Simulation summary

molybdenum (Mo) (space group Im$\bar{3}$m), substitutional Mn-Mn pair on Mo sites, 108-site supercell, 3.11 Å apart on lattice sites 3.15 Å apart, 4 shared host neighbours, parallel moments by r2SCAN (remark: this method missed its lab check on indium's pairs in Cu and Ag; the functionals find different magnetic states; this functional magnetizes the host in some of these cells, perhaps spuriously) -> binding energy (positive if they attract) -0.032 eV